| crystal | symmetry | measured | method | remark | ΔH_f [eV/atom] |
|---|---|---|---|---|---|
| tetragonal Ir3 Si1 | I4/mcm, No. 140 | formation enthalpy -36.7 kcal/mol (298 K) | DFT (LDA) | doubtful: it includes the strain energy of another functional's geometry | -0.41 |
| tetragonal Ag2 Mg1 S4 Si1 | I-42m, No. 121 | - | r2SCAN+D3(BJ) | - | -0.82 |
| monoclinic Al2 Au3 Ga1 Se6 | C2/m, No. 12 | - | DFT (r2SCAN) | - | -0.53 |
| trigonal N2 Ta1 V1 | P31m, No. 157 | - | DFT (r2SCAN) | - | -1.24 |
| monoclinic O7 Si2 Sn1 Zr1 | C2, No. 5 | - | optB88-vdW | - | -2.85 |
| BiGaO3 | Pcca | - | DFT (PBEsol) | - | -1.59 |
| OsGaTl | I4mm | - | WC | doubtful: it includes the strain energy of another functional's geometry | 0.48 |
| rhombohedral Au1 Bi1 Te2 | R-3m, No. 166 | - | TPSS | - | -0.05 |
| Ca2CdAsSb | Cmc21 | - | r2SCAN+rVV10 | doubtful: it includes the strain energy of another functional's geometry | -1.02 |
| monoclinic Be1 Cd2 Mg1 Se4 | Pm, No. 6 | - | DFT (PBEsol) | - | -0.73 |
| monoclinic Ga1 Lu1 Se2 | Pm, No. 6 | - | hybrid DFT (HSE06) | doubtful: it includes the strain energy of another functional's geometry | -1.31 |
| hexagonal Ge1 In1 Ti6 | P-6m2, No. 187 | - | MACE-MPA-0 (machine-learned potential) | - | -0.26 |